Calculated properties

α-cristobalite SiO2(101) with 4.9 single silanols per nm², Hf atom (in Cl3H2Hf2O3; bonded to 2 O and 3 Cl) of the adsorbed product of the step Hf-O-H* + HfCl4 → Hf-O-HfCl3* + HCl (earlier: HfCl4 binds at O-H and loses Cl as HCl, then H2O replaces the grafted group's Cl with OH, releasing HCl (three times)), coverage 0.61 per nm² | PBEsol ΔSCF on r²SCAN+rVV10 geometries (remark: not checked against measurements; the product may have lower forms; less sure for a transition metal in a compound) | hafnium 4f7/2 core-electron binding energy shift (ΔCEBE) from Hf bonded to 4 Cl in gaseous HfCl4: -1.29 eV
bare m-HfO2(-111) surface, surface Hf atom (bonded to 6 O, and to Xe of the adsorbate; 1.2 Å below the adsorbate-free surface's top heavy atom) beside reacted XeF2 (split into Xe (on Hf) and 2 × F (on Hf)), at a coverage of 0.76/nm² | HSE06 ΔSCF on r²SCAN+rVV10 geometries (remark: its lab check passed, but had no case like this; other products may be lower; less sure for a transition metal in a compound) | XPS chemical shift of Hf 4f7/2 from the substrate component: 0.23 eV